First-principles data

Calculations on the gas-phase ion-pair formation e⁻ + NbF5(OMe2) → NbF5⁻ + Me2O⁺ + e⁻ with PBE0-D3(BJ)//ωB97X-D3(BJ) (remark: not checked against measurements) yield a thermochemical reaction threshold ΔE(0 K) of 8.67 eV.